First-principles data

crystal; system; theory; remark; result
the 180° domain wall on (010) in polar orthorhombic (Pca21) HfO2; with the tetragonal pattern reversed and the polar layers in register, which is locally Pbca, strained across the polar axis by 0% along a and -3% along b; LDA on r2SCAN+rVV10 geometries; not checked against measurements; "wall energy -79.9 mJ/m²; barrier for the whole wall to move one step (with oxygen crossing the cation plane) 197.1 mJ/m²"
(100) 180° domain wall in tetragonal BaTiO3; under -1.5% biaxial strain in the plane normal to the polar axis; HSE06 on r2SCAN+rVV10 geometries; not checked against measurements; wall energy 19 mJ/m²
180° domain wall on (010) in polar orthorhombic (Pca21) Hf0.982Si0.018O2; tetragonal component switched, polar layers matched across the boundary, locally orthorhombic Pbca, one sample of random alloy disorder on 168 sites; LDA on r2SCAN+rVV10 geometries; not checked against measurements; wall energy -41 mJ/m²
180° domain wall on the (10-10) plane in wurtzite Al0.583Ga0.417N; inversion domain boundary of zigzag IDB* type, one randomly generated alloy arrangement with 216 sites; LDA on r2SCAN+rVV10 geometries; not checked against measurements; "wall energy 304 mJ/m²; mean barrier for the wall to move one step, held flat 552 mJ/m²"
180° domain wall on the (10-10) plane in wurtzite Al0.630Sc0.370N; inversion domain boundary of zigzag IDB* type, one randomly generated alloy arrangement with 216 sites; r2SCAN+rVV10; not checked against measurements; "wall energy 161 mJ/m²; mean barrier for the wall to move one step, held flat 313 mJ/m²"
180° domain wall on (010) in polar orthorhombic (Pca21) ZrO2; with the tetragonal pattern reversed and the polar layers shifted by half a cell; LDA on r2SCAN+rVV10 geometries; not checked against measurements; "wall energy 233 mJ/m²; barrier for the whole wall to move one step (with oxygen staying in its cation tetrahedron) 369.4 mJ/m²"
180° domain wall on the (21-30) plane in wurtzite Al0.546Sc0.454N; an IDB* broken by a kink at every 2.5 cells, which steps forward by shifting these kinks along, for one random draw of 216 sites with no configurational averaging; LDA on r2SCAN+rVV10 geometries; not checked against measurements; wall energy 188 mJ/m²
the 180° domain wall on (10-10) in wurtzite Al0.926Zn0.037Ti0.037N; the zigzag inversion boundary IDB*, one random arrangement of 216 sites; PBEsol on r2SCAN+rVV10 geometries; not checked against measurements; "wall energy 230 mJ/m²; mean barrier for the wall to move one step, held flat 450 mJ/m²"
180° domain wall on the (10-10) plane in wurtzite CdS; zigzag inversion domain boundary IDB*; RPA@r2SCAN on r2SCAN+rVV10 geometries; "not checked against measurements; in a short cell, with convergence untested"; "wall energy 115 mJ/m²; barrier for the whole wall to move one step 184.0 mJ/m²"
180° domain wall on (100) in polar orthorhombic (Pca21) Hf0.75Zr0.25O2; with the tetragonal pattern kept and the polar layers shifted by half a cell, cations ordered with one Zr in each 12-atom cell; LDA on r2SCAN+rVV10 geometries; not checked against measurements; "wall energy 496 mJ/m²; barrier for the whole wall to move one step (with oxygen staying in its cation tetrahedron) 17.7 mJ/m²"
180° domain wall on the (10-10) plane in wurtzite Ga0.833Y0.167N; inversion domain boundary of zigzag IDB* type, one randomly generated alloy arrangement with 216 sites; LDA on r2SCAN+rVV10 geometries; not checked against measurements; "wall energy 244 mJ/m²; mean barrier for the wall to move one step, held flat 465 mJ/m²"
the 180° domain wall on (11-20) in wurtzite Al0.667Sc0.333N; the armchair inversion boundary, one random arrangement of 240 sites; r2SCAN+rVV10; not checked against measurements; "wall energy 224 mJ/m²; mean barrier for the wall to move one step, held flat 158 mJ/m²"
180° domain wall on the (11-20) plane in wurtzite Al0.833Sc0.083Y0.083N; armchair domain wall, single random-alloy snapshot (240 sites); r2SCAN on r2SCAN+rVV10 geometries; not checked against measurements; "wall energy 239 mJ/m²; mean barrier for the wall to move one step, held flat 237 mJ/m²"
the 180° domain wall on (21-30) in wurtzite SiC; an IDB* with a kink every 2½ cells, whose step moves those kinks, at +2% biaxial strain across the polar axis; r2SCAN; not checked against measurements; "wall energy 471.6 mJ/m²; barrier for the whole wall to move one step 352.1 mJ/m²; change in polarization across the wall 366.5 μC/cm²"
the 180° domain wall on (11-20) in wurtzite ZnO; the armchair inversion boundary; r2SCAN; not checked against measurements; "wall energy 192.5 mJ/m²; barrier for the whole wall to move one step 132.5 mJ/m²; change in polarization across the wall 169.3 μC/cm²"
180° domain wall on (100) in polar orthorhombic (Pca21) Hf0.5Zr0.5O2; with the tetragonal pattern kept and the polar layers in register, cations ordered in planes that alternate along c, at +2% biaxial strain across the polar axis; r2SCAN; not checked against measurements; "wall energy 170.4 mJ/m²; barrier for the whole wall to move one step (with oxygen staying in its cation tetrahedron) 94.3 mJ/m²; change in polarization across the wall (with oxygen staying in its cation tetrahedron) 86.3 μC/cm²"
180° domain wall on the (11-20) plane in wurtzite CuBr; {11-20} inversion domain boundary, biaxially strained by -3% in the plane normal to [0001]; HSE06 on r2SCAN+rVV10 geometries; "not checked against measurements; a lower form on the path isn't counted"; wall energy 83.8 mJ/m²
180° domain wall on the (11-20) plane in wurtzite Ga0.875Sc0.125N; armchair domain wall, single random-alloy snapshot (240 sites); r2SCAN on r2SCAN+rVV10 geometries; not checked against measurements; "wall energy 320 mJ/m²; mean barrier for the wall to move one step, held flat 274 mJ/m²"
180° domain wall on (010) in polar orthorhombic (Pca21) Hf0.929Ce0.071O2; tetragonal component switched, polar layers matched across the boundary, locally orthorhombic Pbca, one sample of random alloy disorder on 168 sites; PBEsol on r2SCAN+rVV10 geometries; not checked against measurements; "wall energy -33 mJ/m²; mean barrier for the wall to move one step, held flat (with oxygen crossing the cation plane) 263 mJ/m²"
180° domain wall on the (11-20) plane in wurtzite Al0.917Ga0.083N; armchair domain wall, single random-alloy snapshot (240 sites); r2SCAN+rVV10; not checked against measurements; "wall energy 306 mJ/m²; mean barrier for the wall to move one step, held flat 316 mJ/m²"
the 180° domain wall on (11-20) in wurtzite Al0.750Sc0.125Y0.125N; the armchair inversion boundary, one random arrangement of 240 sites; LDA on r2SCAN+rVV10 geometries; not checked against measurements; "wall energy 235 mJ/m²; mean barrier for the wall to move one step, held flat 196 mJ/m²"
180° domain wall on the (31-40) plane in wurtzite ZnS; IDB* structure, kink-kink separation 3.5 cells, kink-mediated wall motion using the existing kinks, ε_biax = +2% (⊥ polar axis); r2SCAN; not checked against measurements; "wall energy 145.4 mJ/m²; barrier for the whole wall to move one step 56.1 mJ/m²; change in polarization across the wall 121.1 μC/cm²"
180° domain wall lying on (11-20) in R3c LiTaO3; the Y wall; r2SCAN; not checked against measurements; "wall energy 82.6 mJ/m²; barrier for the whole wall to move one step 23.7 mJ/m²; change in polarization across the wall 121.7 μC/cm²"
180° domain wall on the (11-20) plane in wurtzite Ga0.625Sc0.375N; armchair domain wall, single random-alloy snapshot (240 sites); HSE06 on r2SCAN+rVV10 geometries; not checked against measurements; "wall energy 223 mJ/m²; mean barrier for the wall to move one step, held flat 155 mJ/m²"